With EAM (force field), we obtain for the (110) surface of D03 Ta3W (space group Fm-3m) (6.9 Å film) a surface energy of 2.12 J/m2.

Calculations on TaRuCu2Pt2 (space group Imm2) with GGA-PBEsol yield a calculated band gap of 0.00 eV.